First-principles data

According to r2SCAN ΔSCF on r2SCAN+rVV10 geometries, a surface Si atom (bonded to 4 O; 2.1 Å below the surface's top heavy atom; one of 2 alike) of amorphous SiO2 with 4.1 F atoms/nm² (remark: its lab check passed, but had no case like this; one small patch, and a learned potential made the glass; the surface is metastable, as it has a lower form) has a core-level Si 2p3/2 binding energy (from the vacuum level, calibrated to one measured line) of 109.64 eV, a core-level Si 2p3/2 binding-energy shift (relative to the substrate's own line) of 0.13 eV, an initial-state part of the Si 2p3/2 shift (relative to the substrate's own line) of 0.03 eV and a final-state (screening) part of the Si 2p3/2 shift (relative to the substrate's own line) of 0.10 eV.
At the HSE06 ΔSCF on r2SCAN+rVV10 geometries level, a Si atom (in Cl5Si2; bonded to 3 Cl and Si) of the adsorbed product of the step Si-H* + Si2Cl6 → Si-Si(SiCl3)Cl2* + HCl (SiCl3 = trichlorosilyl) on silicon (100) surface in the 2×1 reconstruction with one hydrogen atom bonded to each dimer atom (adsorbed at a surface density of 0.85 × 10¹⁴ per cm²) (remark: its lab check passed, but had no case like this; the product may have lower forms) shows a core-level Si 2p3/2 binding energy (from the vacuum level of the adsorbate-free surface, calibrated to one measured line) of 107.55 eV and a core-level Si 2p3/2 binding-energy shift (relative to the substrate's own line) of 3.64 eV.
According to RPBE ΔSCF on r2SCAN+rVV10 geometries, a Si atom (bonded to C and 3 Cl, and to Si of the surface) of intact adsorbed SiMeCl3 on bare NiSi(010), in the setting Pnma, whose b is the shortest axis (coverage 0.89 per nm²) (remark: its lab check passed, but had no case like this; the thin slab distorts; the surface is metastable, as it has a lower form; at best metastable, as a reacted form is lower) has a core-level Si 2p3/2 binding energy (from the Fermi level, calibrated to one measured line) of 101.32 eV and a core-level Si 2p3/2 binding-energy shift (relative to the substrate's own line) of 1.64 eV.
According to RPBE ΔSCF on r2SCAN+rVV10 geometries, a surface Si atom (bonded to 2 Co and Si, and to O of the adsorbate; 0.1 Å above the adsorbate-free surface's top heavy atom) beside reacted N2O (split into N2 (on Co) and O (on Si)) on bare CoSi2(111), ending in a Si-Co-Si trilayer (coverage 0.91 per nm²) (remark: its lab check passed, but had no case like this; other products may be lower) has a core-level Si 2p3/2 binding energy (from the Fermi level, calibrated to one measured line) of 99.26 eV and a core-level Si 2p3/2 binding-energy shift (relative to the substrate's own line) of -0.24 eV.
At the HSE06 ΔSCF on r2SCAN+rVV10 geometries level, a Si atom (in C4H12NSi; bonded to 2 C and N, and to Ge of the surface) of reacted SiMe2(NMe2)2 (split into C4H12NSi (on Ge and Si) and C2H6N (on Si)) on Si0.5Ge0.5(100)-p(2×2) (clean, asymmetric-dimer model) (adsorbed at a surface density of 0.82 × 10¹⁴ per cm²) (remark: its lab check passed, but had no case like this; one random arrangement of the alloy; other products may be lower) shows a core-level Si 2p3/2 binding energy (from the vacuum level of the adsorbate-free surface, calibrated to one measured line) of 106.09 eV and a core-level Si 2p3/2 binding-energy shift (relative to the substrate's own line) of 1.87 eV.
At the PBEsol ΔSCF on r2SCAN+rVV10 geometries level, a Si atom (bonded to 3 Cl and Si, and to 2 O of the surface) of intact adsorbed Si2Cl6 on amorphous InGaZnO4 with 6.9 OH per nm² (coverage 0.86 per nm²) (remark: its lab check passed, but had no case like this; one small patch, and a learned potential made the glass; the surface is metastable, as it has a lower form; at best metastable, as a reacted form is lower; a bond of the surface opens) shows a core-level Si 2p3/2 binding energy (from the vacuum level of the adsorbate-free surface, calibrated to one measured line) of 107.16 eV.
According to r2SCAN ΔSCF on r2SCAN+rVV10 geometries, a Si atom (bonded to 3 H and Cl, and to O of the surface) of intact adsorbed SiH3Cl on a-Al2O3 (7.2 OH/nm²) (adsorbed at a surface density of 0.90 × 10¹⁴ per cm²) (remark: its lab check passed, but had no case like this; one small patch, and a learned potential made the glass; the surface is metastable, as it has a lower form; a bond of the surface opens) has a core-level Si 2p3/2 binding energy (from the vacuum level of the adsorbate-free surface, calibrated to one measured line) of 106.52 eV.
According to r2SCAN ΔSCF on r2SCAN+rVV10 geometries, a Si atom (in ClH2Si; bonded to 2 H and Cl, and to 3 Mo of the surface) of the adsorbed product of the step SiH2Cl2 → SiH2Cl* + Cl* on clean Mo(110) (adsorbed at a surface density of 0.89 × 10¹⁴ per cm²) (remark: its lab check passed, but had no case like this; the product may have lower forms) has a core-level Si 2p3/2 binding energy (from the Fermi level, calibrated to one measured line) of 100.36 eV.
At the r2SCAN ΔSCF on r2SCAN+rVV10 geometries level, a Si atom (in CH3Cl2Si; bonded to C and 2 Cl, and to Ni of the surface) of reacted SiMeCl3 (split into CH3Cl2Si (on Ni) and Cl (on Al and Ni)) on clean (110) surface of NiAl (adsorbed at a surface density of 1.08 × 10¹⁴ per cm²) (remark: its lab check passed, but had no case like this; other products may be lower) shows a core-level Si 2p3/2 binding energy (from the Fermi level, calibrated to one measured line) of 101.07 eV.
At the HSE06 ΔSCF on r2SCAN+rVV10 geometries level, a Si atom (in Cl3Si; bonded to 3 Cl, and to O of the surface) of reacted SiCl4 (split into Cl3Si (on O) and Cl (on Hf)) on a-HfO2 (6.7 OH/nm²) (adsorbed at a surface density of 0.84 × 10¹⁴ per cm²) (remark: its lab check passed, but had no case like this; one small patch, and a learned potential made the glass; other products may be lower) shows a core-level Si 2p3/2 binding energy (from the vacuum level of the adsorbate-free surface, calibrated to one measured line) of 108.12 eV.
According to HSE06 ΔSCF on r2SCAN+rVV10 geometries, a surface Si atom (bonded to 3 N, and to O of the adsorbate; 0.2 Å below the adsorbate-free surface's top heavy atom) beside reacted O3 (split into O (on Si) and O2 (on N and Si)) on bare β-Si3N4(0001) (coverage 0.67 per nm²) (remark: its lab check passed, but had no case like this; the surface is metastable, as it has a lower form; other products may be lower) has a core-level Si 2p3/2 binding energy (from the vacuum level of the adsorbate-free surface, calibrated to one measured line) of 106.47 eV and a core-level Si 2p3/2 binding-energy shift (relative to the substrate's own line) of -0.34 eV.